Computed values

| Formula | Space group | Method | Mean distance from Hf to its 6 nearest neighbours [Å] |
|---|---|---|---|
| HfSi$_{2}$GeO$_{8}$ | P-1, no. 2 | DFT-PBEsol | 2.038 |
| Hf2GeSiO8 | C2/m | DFT-r2SCAN | 2.054 |
| HfTiGe$_{2}$O$_{8}$ | Immm, no. 71 | DFT-PBE | 2.063 |
| HfTi$_{2}$VO$_{8}$ | P-1, no. 2 | DFT-PBEsol | 2.060 |
| WHfS$_{2}$Se$_{2}$ | Pm, no. 6 | r2SCAN+D3(BJ) | 2.592 |
| Sc$_{2}$HfZrCo$_{4}$In$_{2}$ | Amm2, no. 38 | DFT (LDA) | 2.602 |